Calculated properties

We ran PET-OMAD-S (machine-learned potential) on a neutral H interstitial defect (H_i) in Zn3Cd3S2Se4 (space group Pm) (24-atom supercell, elemental reference states) and found that its ΔE_f is 1.32 eV.